Within DD-r2SCAN, substitutional Ti in cubic diamond (C) (net spin 1 μB at charge +1 and 0 μB at charge 0) (remark: such values missed their lab check) is found to have a free-to-bound emission linewidth at 0 K (electron capture in charge state +1) of 0.34 eV.
Within r2SCAN, a Ca–Cd defect pair (Ca_Ga–Cd_Ga) in wurtzite GaN (net spin 1 μB at charge +1 and 0 μB at charge 0) (remark: the spin is unsure; may be a broken-symmetry spin state; one charge would lose its carrier to a band; depends on the cell's size; such values missed their lab check) is found to have a free-to-bound emission linewidth at 0 K (electron capture in charge state +1) of 0.27 eV.
Pt on Si's site next to interstitial O in diamond cubic Si (Fd-3m) (net spin 1 μB at charge +1 and 0 μB at charge 0) was studied in HISS (remark: such values missed their lab check), where its free-to-bound emission linewidth at 0 K (electron capture in charge state +1) equals 0.13 eV.
Within HSE06, C at an interstitial site in cubic GaAs (net spin 1 μB at charge +1 and 2 μB at charge 0, in a metastable form at charge +1) (remark: the spin is unsure; such values missed their lab check) is found to have a free-to-bound emission linewidth at 0 K (electron capture in charge state +1) of 0.14 eV.
Within r2SCAN, a vacancy of Ge next to a vacancy of Ge in zinc-blende SiGe (F-43m) (an ordered alloy, net spin 1 μB at charge -1 and 0 μB at charge -2) (remark: the same atoms are lower as another defect; such values missed their lab check) is found to have an emission linewidth at 0 K for hole capture by the -2 charge state of 0.06 eV.
C on Si's site next to Cl on C's site in 4H-SiC (P63mc) (on the hexagonal site of C and the quasi-cubic site of Si, net spin 1 μB at charge 0 and 0 μB at charge -1) was studied in HISS (remark: the same atoms are lower as another defect; depends on the cell's size; such values missed their lab check), where its emission linewidth at 0 K for hole capture by the -1 charge state equals 0.52 eV.
Within r2SCAN, Zn on Al's site next to interstitial H in wurtzite AlN (P63mc) (net spin 1 μB at charge -1 and 0 μB at charge -2) (remark: one charge is never the lowest (negative U); the pair isn't bound at some charges; such values missed their lab check) is found to have a free-to-bound emission linewidth at 0 K (electron capture in charge state -1) of 0.78 eV and an emission linewidth at 0 K for hole capture by the -2 charge state of 0.59 eV.
Within HSE06, a N–H defect pair (N_O–H_i) in low quartz (SiO2) (net spin 1 μB at charge +1 and 0 μB at charge 0) (remark: such values missed their lab check) is found to have a free-to-bound emission linewidth at 0 K (electron capture in charge state +1) of 0.73 eV.